First-principles data

When La₄CuZn [P4/mmm, no. 123] is calculated with WC (remark: doubtful: it includes the strain energy of another functional's geometry), the energy of formation is -0.03 eV per atom.
We ran M06-SX on Cu2SiSeTe2 [Cmc21] and found that its onset of strong absorption (10 per μm) is 1.828 eV, its reflectance at 589 nm is 36.99 %, its refractive index at 589 nm is 3.643, its extinction coefficient at 589 nm is 1.253, its refractive index at 193 nm is 2.190 and its extinction coefficient at 193 nm is 1.725.
We ran r2SCAN+rVV10 on La₄PtPd₃ [Pmm2, no. 25] and found that its energy of formation is -0.93 eV per atom.
We ran r²SCAN on In substituting for Au in Sr5Au2Ag [Fmmm] (1 in 8) and found that its lattice constant a is 11.91 Å, its lattice constant b is 11.90 Å, its lattice constant c is 15.78 Å, its mean distance from the doped site to its 9 nearest neighbours is 3.347 Å and its change in volume per atom is 1.590 %.